DFT results

r2SCAN meta-GGA predicts that the (20-1) surface of Nb3WMo6 [P21/m] has a workfunction of 3.86 eV.

r2SCAN meta-GGA predicts that cubic CaZrPd2 [Fm-3m] has a density ρ of 7.29 g/cc, a formation energy ΔEcp relative to the most competing phases of 132 meV atom⁻¹, an atomisation energy per atom of 4.55 eV per atom and a total density of states (TDOS) at EF of 0.64 per eV per atom.

r²SCAN+rVV10 gives a (21-30)-oriented hexagonal Li3Ag3Sn surface [P63/m] a γ_surf of 0.91 J/m².

r2SCAN meta-GGA predicts that monoclinic Ca2Hf3O8 [C2/m] has an incompressibility of 126 GPa.

RPBE predicts that a (10-11)-oriented hexagonal niobium diboride surface (remark: on (10−11), next to B and Nb) has a dissociative adsorption barrier of gas-phase H2 (RPBE) of 0.28 eV, an activation barrier Ea for H2(ads) dissociation calculated with the RPBE functional of 0.42 eV, a RPBE transition-state energy for H2 dissociation of 0.28 eV and a DFT-RPBE energy of side-by-side H2 dissociation products of 0.04 eV.

r²SCANh gives rhombohedral ZnAlPS [R3m] a calculated Eg^dir of 3.19 eV, a density ρ of 3.22 g/cc and a formation energy ΔEcp relative to the most competing phases of -7 meV atom⁻¹.

PBE0 predicts that triclinic FeIn8(PF6)7F6 [P1] has a calculated VBM–CBM gap of 4.35 eV.

r2SCAN meta-GGA gives monoclinic Tl2WO4 (thallium tungstate) [C2] a ΔEf of -1.76 eV per atom. In experiments on Tl2WO4 (phase not stated), the formation enthalpy is -1159 kJ/mol (298 K).

r2SCAN meta-GGA gives orthorhombic ScNiB2 [Pnma] an elongation of the equilibrium morphology of 1.03, a particle flatness (Wulff model) of 1.123, a fractional area of the dominant set of symmetry-equivalent faces on the Wulff polyhedron of 29 %, an average surface energy γ_avg of the Wulff particle of 2.28 J/m², an energy of formation of a 5 nm nanocrystal of -0.509 eV per atom and a sphericity of the Wulff shape of 0.94.

r²SCAN+rVV10 gives LaScPt [P4/nmm] a total magnetic moment per atom of 0.00 μB per atom.

r²SCAN, against HSE06's band edges predicts that a Mg-on-Ga substitution in monoclinic Ag2Ga2SeS3 [C2] has an acceptor energy level EA measured from the top of the valence band of 0.09 eV and a min(ET − EV, EC − ET) for the deepest defect level of 0.09 eV.

r²SCAN+U+rVV10 predicts that rhombohedral TmBiTe3 [R3m] has a volume of 33.9 Å³ per atom.

r2SCAN meta-GGA predicts that a (010) slab of orthorhombic Li3AsO4 (lithium arsenate) [Pmn21] has a γ_surf of 0.54 J/m².

r2SCAN meta-GGA predicts that hexagonal Ti6Si2O [P-62m] has a density ρ of 4.67 g/cc, a formation energy ΔEcp relative to the most competing phases of 250 meV atom⁻¹, an atomisation energy per atom of 5.38 eV per atom and a total density of states (TDOS) at EF of 0.65 per eV per atom.

r2SCAN meta-GGA gives monoclinic Ba2CdBr6 [P21/c] a volume of 33.9 Å³ per atom.

r²SCAN+rVV10 predicts that a (102)-oriented chalcopyrite MgSnAs2 surface has a γ_surf of 0.79 J/m².